crystal; symmetry; case; theory; remark; result
NaBaAgSnS4; I-4; -; r2SCAN meta-GGA; -; "Hill shear modulus 14.24 GPa; aggregate Young's modulus Y (VRH) 38.21 GPa; C11 73.14 GPa; C12 37.00 GPa; C13 26.54 GPa"
Rh-V-Al compound Rh2VAl; Fm-3m, No. 225; -; DFT-LDA; -; formation enthalpy -0.62 eV/atom
iron tantalum telluride FeTaTe3; P21/m, No. 11; spin-restricted; rev-vdW-DF2; -; "density of electronic states g(E) within roughly 0.2 eV on either side of the Fermi level 0.747 states/eV per atom; relative energy vs. the run started from ferromagnetic order 193.9 meV per Fe atom"
C6H2B2F2Se4; P-1, No. 2; -; r2SCAN+D3(BJ); doubtful; m_h* (harmonic average over directions) 1.808 m0
Ti-Fe-In compound TiFe2In; P4/mmm, No. 123; +−+− spin arrangement; HSE06 hybrid DFT; -; "density of electronic states g(E) within roughly 0.4 eV on either side of the Fermi level 0.506 states/eV per atom; maximum site-projected spin moment 2.711 μ_B"
TiPtSe2Te2; P3m1, No. 156; -; MS-B86bl; doubtful: it includes the strain energy of another functional's geometry; formation enthalpy -0.62 eV/atom
Zn-Mn-Pt compound Zn5MnPt6; Immm, No. 71; -; HSE06 hybrid DFT; not the ground state; calculated band-gap energy 0.00 eV
Co-Al compound Co5Al6; Immm, No. 71; ε_[100] = +0.8%, uniaxial; DFT (PBEsol); -; volume 12.2 Å3/atom
Fe6CGe2; P-62m; -; rMGGAC; -; "density of electronic states g(E) within roughly 0.2 eV on either side of the Fermi level 0.374 states/eV per atom; electron spin polarization in an energy window around E_F -31.21 %; maximum site-projected spin moment 2.501 μ_B"
Mg3Hg3Se4Te2; P3m1, No. 156; -; r2SCANh; -; volume 29.8 Å3/atom
zirconium titanium silicide ZrTiSi; Pnma, No. 62; keeping the ZrNiSi lattice; r2SCAN meta-GGA; -; "avg. NN distance r_NN 2.493 Å; average distance from the Ti site to its 4 nearest neighbors 2.447 Å"
Zn3SeTe2; C2/c, No. 15; -; vdW-DF2; -; calculated band-gap energy 0.00 eV
Sc-Os-Pd compound Sc5OsPd4; P4/mmm, No. 123; -; SevenNet-l3i5 (machine-learned potential); -; wavenumber of the lowest-lying optical phonon at the Brillouin zone centre (negative if imaginary) 36.99 cm⁻¹
Ni12InSi3; P4/mmm; -; SevenNet-0 (machine-learned potential); without LO-TO splitting; highest Γ-point phonon frequency 287 cm⁻¹
barium iridium scandium oxide Ba2IrScO6; Fm-3m, No. 225; -; DFT (PBEsol); -; volume 13.3 Å3/atom
ordered PbGe0.25Si1.75; P3m1, No. 156; keeping the Sn4GeSi7 lattice; r2SCAN meta-GGA; -; calculated band-gap energy 0.00 eV